DFT results

Task: estimate the r2SCAN meta-GGA result for interstitial N in α-Al2O3 (R-3c) (charge +3, atom: Al with 6 O at 1.82 to 2.17 Å and 1 N at 2.19 Å, 2.2 Å from the defect) (remark: metastable, as the same atoms form a lower defect).
Answer: ground-state Bader charge of Al 2.51 e and defect-induced change in the Bader charge on aluminum 0.00 e